Simulation summary

* zero-bias MIM junction of FE Hf0.5Zr0.5O2(111) (Pca2_1) with Ru(0001) on both sides, 6 cation planes thick, ordered alloy, hcp Ru strained to fit the film, abrupt single-domain model, polarization counted from cubic fluorite, polarized from bottom to top, with one added O atom just under cation plane 3 from the bottom (by its place in the cubic fluorite), one per 45 Å², neutral cell, planes counted from the interface that the polarization points away from: r2SCAN+rVV10 (remark: not checked against measurements; the defect may be spread over several sites) N(EF) in cation plane 1 0.031 per eV per cation, N(EF) in cation plane 2 0.0012 per eV per cation, N(EF) in cation plane 3 5.8e-05 per eV per cation, N(EF) in cation plane 4 0.00029 per eV per cation, N(EF) in cation plane 5 0.0055 per eV per cation, N(EF) in cation plane 6 0.11 per eV per cation
* zero-bias MIM junction of FE HfO2(001) (Pca2_1) with Ru(0001) on both sides, 8 cation planes thick, hcp Ru strained to fit the film, abrupt single-domain model, polarization counted from cubic fluorite, polarized from bottom to top, with one O moved from the film's outermost layer into the electrode at the bottom interface, one per 79 Å², neutral cell, planes counted from the interface that the polarization points away from: r2SCAN+rVV10 (remark: not checked against measurements; the electrode is strained by up to 6.4%; the moved atom left the layer that it was put in) N(EF) in cation plane 1 0.068 per eV per cation, N(EF) in cation plane 2 0.0038 per eV per cation, N(EF) in cation plane 3 0.00025 per eV per cation, N(EF) in cation plane 4 2e-05 per eV per cation, N(EF) in cation plane 5 4.9e-05 per eV per cation, N(EF) in cation plane 6 0.00052 per eV per cation
* TiN/Al0.67Sc0.33N/TiN stack in short circuit ((0001)-oriented wurtzite film, Ti-terminated (111) electrodes), 8 cation planes thick, ordered alloy with zigzag chains of the rarer cation, rock-salt TiN strained to fit the film, abrupt single-domain model, with Mo in place of the metal of the electrode's first plane at its top interface, polarized toward the top interface, planes counted from the interface that the polarization points away from: r2SCAN+rVV10 (remark: not checked against measurements; the electrode is strained by up to 5.6%) N(EF) in cation plane 1 0.084 per eV per cation, N(EF) in cation plane 2 0.0098 per eV per cation, N(EF) in cation plane 3 0.0013 per eV per cation, N(EF) in cation plane 4 0.00015 per eV per cation, N(EF) in cation plane 5 0.00027 per eV per cation, N(EF) in cation plane 6 0.00094 per eV per cation
* a shorted capacitor of wurtzite AlN (0001) between Ti-ended TiN(111) electrodes, 8 cation planes thick, rock-salt TiN strained to fit the film, abrupt single-domain model, with 1/3 N removed for each outermost cation at its top interface, polarized away from the top interface, planes counted from the interface that the polarization points away from: r2SCAN+rVV10 (remark: not checked against measurements) N(EF) in cation plane 1 0.086 per eV per cation, N(EF) in cation plane 2 0.0032 per eV per cation, N(EF) in cation plane 3 0.00031 per eV per cation, N(EF) in cation plane 4 3.3e-05 per eV per cation, N(EF) in cation plane 5 2.6e-05 per eV per cation, N(EF) in cation plane 6 0.00015 per eV per cation
* HfN/Zn0.67Mg0.33O/HfN stack in short circuit ((0001)-oriented wurtzite film, Hf-terminated (111) electrodes), 8 cation planes thick, ordered alloy with zigzag chains of the rarer cation, rock-salt HfN strained to fit the film, single domain, planes counted from the interface that the polarization points away from: r2SCAN+rVV10 (remark: not checked against measurements; an interface reacted) N(EF) in cation plane 1 0.078 per eV per cation, N(EF) in cation plane 2 0.0069 per eV per cation, N(EF) in cation plane 3 0.0045 per eV per cation, N(EF) in cation plane 4 0.0079 per eV per cation, N(EF) in cation plane 5 0.0099 per eV per cation, N(EF) in cation plane 6 0.011 per eV per cation
* a shorted capacitor of polar (Pca21) ZrO2 (001) between Ti-ended TiN(111) electrodes, 8 cation planes thick, rock-salt TiN strained to fit the film, abrupt single-domain model, polarization counted from cubic fluorite, with 1/2 O removed for each outermost cation at its top interface, polarized away from the top interface, planes counted from the interface that the polarization points away from: r2SCAN+rVV10 (remark: not checked against measurements) N(EF) in cation plane 1 0.29 per eV per cation, N(EF) in cation plane 2 0.023 per eV per cation, N(EF) in cation plane 3 0.0032 per eV per cation, N(EF) in cation plane 4 0.00047 per eV per cation, N(EF) in cation plane 5 0.00097 per eV per cation, N(EF) in cation plane 6 0.010 per eV per cation
* metal-ferroelectric-metal stack of (001)-oriented P4mm PbTiO3 and Cr(001) electrodes at zero bias, 16 cation planes thick, ending in TiO2 below and PbO above, bcc Cr strained to fit the film, abrupt single-domain model, polarized away from the top interface, planes counted from the interface that the polarization points away from: r2SCAN+rVV10 (remark: not checked against measurements) N(EF) in cation plane 1 0.098 per eV per cation, N(EF) in cation plane 2 0.43 per eV per cation, N(EF) in cation plane 3 0.012 per eV per cation, N(EF) in cation plane 4 0.32 per eV per cation, N(EF) in cation plane 5 0.0037 per eV per cation, N(EF) in cation plane 6 0.24 per eV per cation
* (0001)-oriented wurtzite Al0.86Sc0.14N between shorted (111)-oriented tantalum electrodes, 8 cation planes thick, ordered alloy with zigzag chains of the rarer cation, bcc Ta strained to fit the film, abrupt single-domain model, planes counted from the interface that the polarization points away from: r2SCAN+rVV10 (remark: not checked against measurements; an electrode reconstructed) N(EF) in cation plane 1 0.013 per eV per cation, N(EF) in cation plane 2 0.0013 per eV per cation, N(EF) in cation plane 3 0.00015 per eV per cation, N(EF) in cation plane 4 3.4e-05 per eV per cation, N(EF) in cation plane 5 0.00014 per eV per cation, N(EF) in cation plane 6 0.00074 per eV per cation
* thin-film GaN(0001) capacitor (wurtzite phase, IrO2-terminated SrIrO3(001) electrodes, short-circuited), 8 cation planes thick, cubic perovskite SrIrO3 strained to fit the film, single domain, planes counted from the interface that the polarization points away from: r2SCAN+rVV10 (remark: not checked against measurements; an electrode reconstructed; an interface reacted) N(EF) in cation plane 1 0.047 per eV per cation, N(EF) in cation plane 2 0.0096 per eV per cation, N(EF) in cation plane 3 0.0019 per eV per cation, N(EF) in cation plane 4 0.00042 per eV per cation, N(EF) in cation plane 5 0.00027 per eV per cation, N(EF) in cation plane 6 0.0011 per eV per cation
* wurtzite AlN(0001) thin film sandwiched between RuAl(110) electrodes under short-circuit conditions, 8 cation planes thick, CsCl-type RuAl strained to fit the film, abrupt single-domain model, polarized from bottom to top, with one N moved from the film's outermost layer into the electrode at the top interface, one per 83 Å², neutral cell, planes counted from the interface that the polarization points away from: r2SCAN+rVV10 (remark: not checked against measurements; the electrode is strained by up to 6.2%; an electrode reconstructed) N(EF) in cation plane 1 0.010 per eV per cation, N(EF) in cation plane 2 0.00085 per eV per cation, N(EF) in cation plane 3 9e-05 per eV per cation, N(EF) in cation plane 4 1.5e-05 per eV per cation, N(EF) in cation plane 5 5e-05 per eV per cation, N(EF) in cation plane 6 0.00036 per eV per cation
* shorted FeCAP made of (001)-oriented Pca21 Hf0.5Zr0.5O2 and (111)-oriented, hafnium-terminated HfN electrodes, 8 cation planes thick, ordered alloy, rock-salt HfN strained to fit the film, abrupt single-domain model, polarization counted from cubic fluorite, polarized from bottom to top, with one O moved from the film's outermost layer into the electrode at the top interface, one per 79 Å², neutral cell, planes counted from the interface that the polarization points away from: r2SCAN+rVV10 (remark: not checked against measurements; the electrode is strained by up to 5.3%; the film became distorted at an interface) N(EF) in cation plane 1 0.19 per eV per cation, N(EF) in cation plane 2 0.017 per eV per cation, N(EF) in cation plane 3 0.0013 per eV per cation, N(EF) in cation plane 4 0.00032 per eV per cation, N(EF) in cation plane 5 0.0013 per eV per cation, N(EF) in cation plane 6 0.015 per eV per cation
* a shorted capacitor of polar (Pca21) Hf0.5Zr0.5O2 (001) between Ti-ended TiN(111) electrodes, 8 cation planes thick, ordered alloy, rock-salt TiN strained to fit the film, single domain, polarization counted from cubic fluorite, with Si in place of all the outermost cations at its top interface, polarized away from the top interface, planes counted from the interface that the polarization points away from: r2SCAN+rVV10 (remark: not checked against measurements; an interface reacted; the film became distorted at an interface) N(EF) in cation plane 1 0.023 per eV per cation, N(EF) in cation plane 2 0.0058 per eV per cation, N(EF) in cation plane 3 0.00046 per eV per cation, N(EF) in cation plane 4 9.2e-05 per eV per cation, N(EF) in cation plane 5 0.00065 per eV per cation, N(EF) in cation plane 6 0.0099 per eV per cation